Cr substituting for Al in B20 PtAl [P213] (1 in 16) was studied in AM05 (remark: doubtful: it includes the strain energy of another functional's geometry), where its substitution energy equals 2.51 eV.

Within v2-sregTM, the (100) surface of intermetallic TaRuCo2 [I4/mmm] (t_film = 7.4 Å) is found to have a work function of 4.56 eV.

Within DFT (LDA), NiPdPt6Ge4 (nickel palladium platinum germanide) [Pm] (remark: doubtful: it includes the strain energy of another functional's geometry) is found to have an energy of mixing from PdPt3Ge2 and NiPt3Ge2 in the Pmc21 structure of 4.580 meV/atom.

Within DFT (r2SCAN), a neutral Se-on-S antisite (site 3 of 3) in GaAsS3Se [P1] (36-atom cell, from the pure elements) is found to have a defect formation energy of 0.14 eV.